Relaxed structures from a DFT study of the reaction In(CH3)3(g) → In(CH3)2* + CH3* (dissociative adsorption; In(CH3)2 goes to the N atom and CH3 to the In atom) at two top atoms that face each other across a trough (bare In and bare N) on clean InN(10-10)

They can include metastable forms and reference structures, such as a clean host or a free molecule. Learned potentials proposed many of the starting structures, and made any amorphous part.

A slab (C3H25In49N48), relaxed in r2SCAN+rVV10 with the first 48 atoms held:
125
Lattice="14.1508 0 0 0 11.4112 0 0 0 25" pbc="T T F"
H 0 5.147 6
H 3.538 5.147 6
H 7.075 5.147 6
H 10.613 5.147 6
H 0 10.852 6
H 3.538 10.852 6
H 7.075 10.852 6
H 10.613 10.852 6
H 0 2.487 6.701
H 3.538 2.487 6.701
H 7.075 2.487 6.701
H 10.613 2.487 6.701
H 0 8.193 6.701
H 3.538 8.193 6.701
H 7.075 8.193 6.701
H 10.613 8.193 6.701
In 0 0 7.658
In 3.538 0 7.658
In 7.075 0 7.658
In 10.613 0 7.658
N 0 2.165 7.658
N 3.538 2.165 7.658
N 7.075 2.165 7.658
N 10.613 2.165 7.658
In 0 5.706 7.658
In 3.538 5.706 7.658
In 7.075 5.706 7.658
In 10.613 5.706 7.658
N 0 7.87 7.658
N 3.538 7.87 7.658
N 7.075 7.87 7.658
N 10.613 7.87 7.658
In 1.769 2.853 8.68
In 5.307 2.853 8.68
In 8.844 2.853 8.68
In 12.382 2.853 8.68
N 1.769 5.018 8.68
N 5.307 5.018 8.68
N 8.844 5.018 8.68
N 12.382 5.018 8.68
In 1.769 8.558 8.68
In 5.307 8.558 8.68
In 8.844 8.558 8.68
In 12.382 8.558 8.68
N 1.769 10.723 8.68
N 5.307 10.723 8.68
N 8.844 10.723 8.68
N 12.382 10.723 8.68
N 1.769 2.13 10.702
N 5.307 2.139 10.697
N 8.845 2.129 10.702
N 12.382 2.135 10.716
In 12.382 5.647 10.741
In 1.764 5.655 10.737
In 5.307 5.656 10.733
In 8.849 5.655 10.737
N 1.767 7.837 10.706
N 5.307 7.834 10.699
N 8.846 7.837 10.706
N 12.382 7.832 10.703
In 1.764 11.363 10.733
In 5.307 11.377 10.721
In 8.849 11.363 10.733
In 12.382 11.367 10.74
In 0.009 2.838 11.722
In 10.605 2.838 11.722
In 3.536 2.866 11.692
In 7.077 2.866 11.691
In 3.541 8.532 11.698
In 7.072 8.532 11.698
In 10.616 8.551 11.699
In 14.148 8.551 11.699
N 3.547 10.686 11.746
N 7.066 10.686 11.746
N 0.001 4.992 11.767
N 3.537 5.019 11.766
N 7.076 5.019 11.766
N 10.612 4.992 11.767
N 0.001 10.706 11.774
N 10.612 10.706 11.774
N 3.538 2.124 13.734
N 7.076 2.124 13.733
N 0.021 2.115 13.815
N 10.593 2.115 13.815
N 0.002 7.805 13.779
N 3.562 7.83 13.8
N 7.051 7.831 13.8
N 10.611 7.805 13.779
In 3.503 11.395 13.807
In 7.11 11.395 13.808
In 0.01 5.643 13.886
In 10.603 5.643 13.886
In 3.551 5.652 13.893
In 7.063 5.653 13.893
In 0 11.37 13.895
In 10.613 11.37 13.895
In 1.766 8.686 14.543
In 8.847 8.687 14.544
In 12.382 8.686 14.547
In 1.802 2.976 14.635
In 5.307 2.951 14.588
In 8.812 2.976 14.634
In 12.382 2.986 14.564
In 5.306 8.717 14.591
N 1.778 5.015 14.829
N 5.307 4.984 14.833
N 8.835 5.015 14.829
N 12.382 5.01 14.817
N 1.786 10.708 14.81
N 8.827 10.709 14.81
N 12.382 10.707 14.827
N 5.306 10.786 14.815
H 2.684 1.129 16.361
H 7.923 1.131 16.362
H 3.593 2.676 16.699
H 7.015 2.678 16.699
In 5.304 0.342 16.862
C 3.454 1.622 16.968
C 7.152 1.624 16.968
H 4.415 9.327 17.734
H 6.196 9.329 17.736
H 3.12 1.611 18.009
H 7.485 1.613 18.01
C 5.305 9.903 18.008
H 5.303 10.021 19.092

A slab (C3H25In49N48), relaxed in r2SCAN+rVV10 with the first 48 atoms held:
125
Lattice="14.1508 0 0 0 11.4112 0 0 0 25" pbc="T T F"
H 0 5.147 6
H 3.538 5.147 6
H 7.075 5.147 6
H 10.613 5.147 6
H 0 10.852 6
H 3.538 10.852 6
H 7.075 10.852 6
H 10.613 10.852 6
H 0 2.487 6.701
H 3.538 2.487 6.701
H 7.075 2.487 6.701
H 10.613 2.487 6.701
H 0 8.193 6.701
H 3.538 8.193 6.701
H 7.075 8.193 6.701
H 10.613 8.193 6.701
In 0 0 7.658
In 3.538 0 7.658
In 7.075 0 7.658
In 10.613 0 7.658
N 0 2.165 7.658
N 3.538 2.165 7.658
N 7.075 2.165 7.658
N 10.613 2.165 7.658
In 0 5.706 7.658
In 3.538 5.706 7.658
In 7.075 5.706 7.658
In 10.613 5.706 7.658
N 0 7.87 7.658
N 3.538 7.87 7.658
N 7.075 7.87 7.658
N 10.613 7.87 7.658
In 1.769 2.853 8.68
In 5.307 2.853 8.68
In 8.844 2.853 8.68
In 12.382 2.853 8.68
N 1.769 5.018 8.68
N 5.307 5.018 8.68
N 8.844 5.018 8.68
N 12.382 5.018 8.68
In 1.769 8.558 8.68
In 5.307 8.558 8.68
In 8.844 8.558 8.68
In 12.382 8.558 8.68
N 1.769 10.723 8.68
N 5.307 10.723 8.68
N 8.844 10.723 8.68
N 12.382 10.723 8.68
N 1.78 2.135 10.709
N 5.307 2.13 10.701
N 8.833 2.135 10.709
N 12.382 2.131 10.702
In 1.767 5.651 10.736
In 5.307 5.654 10.735
In 8.846 5.651 10.736
In 12.382 5.659 10.737
N 1.761 7.832 10.699
N 5.307 7.837 10.706
N 8.852 7.832 10.699
N 12.382 7.84 10.709
In 1.77 11.368 10.736
In 5.307 11.368 10.725
In 8.844 11.368 10.736
In 12.382 11.362 10.734
In 3.554 2.845 11.722
In 7.059 2.845 11.722
In 0.002 2.85 11.693
In 10.611 2.85 11.693
In 0.002 8.55 11.708
In 3.526 8.544 11.685
In 7.088 8.544 11.685
In 10.612 8.55 11.708
N -0.001 5.004 11.769
N 3.537 4.998 11.758
N 7.076 4.998 11.758
N 10.614 5.004 11.769
N 0.002 10.703 11.76
N 3.547 10.699 11.764
N 7.066 10.699 11.764
N 10.611 10.703 11.76
N 3.575 2.126 13.8
N 7.038 2.126 13.8
N 10.621 2.118 13.773
N 14.143 2.118 13.773
N 0.012 7.828 13.798
N 3.501 7.808 13.764
N 7.113 7.808 13.764
N 10.601 7.828 13.798
In 3.536 11.382 13.85
In 7.077 11.382 13.85
In 3.533 5.643 13.873
In 7.08 5.643 13.873
In 0.007 5.669 13.888
In 10.607 5.669 13.889
In 10.62 11.377 13.87
In 14.144 11.377 13.87
In 1.774 2.977 14.538
In 8.839 2.977 14.538
In 12.382 3.013 14.545
In 5.307 8.582 14.488
In 1.771 8.724 14.589
In 8.842 8.724 14.589
In 12.382 8.7 14.556
In 5.306 3.008 14.739
N 1.769 4.997 14.819
N 8.845 4.997 14.819
N 12.382 5.032 14.824
N 5.307 5.065 14.833
N 5.307 10.634 14.809
N 12.382 10.722 14.818
N 1.773 10.755 14.805
N 8.84 10.755 14.806
H 4.379 1.624 16.443
H 6.233 1.624 16.442
C 5.306 1.5 17.014
H 3.497 8.585 17.07
H 7.119 8.587 17.07
In 5.306 10.662 17.078
H 2.589 10.116 17.201
H 8.024 10.118 17.203
C 3.461 9.569 17.56
C 7.152 9.571 17.561
H 5.307 2.139 17.893
H 3.365 9.379 18.631
H 7.247 9.38 18.631
